Computed values

| Crystal | Space group | System | Functional | Remark | Computed direct gap E_g,dir [eV] | experiment |
|---|---|---|---|---|---|---|
| GaN | - | under 8 GPa pressure | HSE06@PBE | - | 3.530 | GaN (P63mc) at ambient pressure: band gap = 3.44 eV (direct) |
| Al2AsSb | P-4m2 | +1% biaxial strain in the (001) plane | PBEsol0 | - | 1.990 | - |
| ordered Ge0.5Si0.5O2 | No. 65 | under uniaxial strain of -2.4% in the [100] direction | HSE03 | - | 4.535 | - |
| antifluorite K2O | - | under uniaxial strain of -0.8% in the [111] direction | PBE0@PBE | - | 4.573 | - |
| 2H-Si0.5Ge0.5 | - | - | hybrid DFT (HSE06) | - | 1.116 | - |
| ordered ZrS0.4Se1.6 | No. 164 | - | DFT (LDA) | doubtful: the gap is so narrow that the bands may be crossed or inverted | 0.780 | - |
| MoSSe | No. 187 | under biaxial strain of -1.5% in the (0001) plane | DFT (LDA) | - | 1.176 | - |
| K2PtCl6-type Rb2HfCl6 | - | - | hybrid DFT (HSE06) | - | 5.066 | - |
| H4NF | P63mc | +2.25% shear strain between [1-100] and [0001] | DFT-PBEsol | - | 6.557 | - |
| ordered W0.5Mo0.5O3 | No. 6 | +2.4% strain along the [010] axis, no transverse cell relaxation | optB88-vdW | - | 2.193 | - |
| MgCd2S3 | No. 186 | under biaxial strain of -2% in the (10-10) plane | HSE06@PBE | - | 2.562 | - |
| In3GaO6 | R3 | -3% biaxial strain in the (0001) plane, other dimensions held | HSE06@PBE | - | 3.417 | - |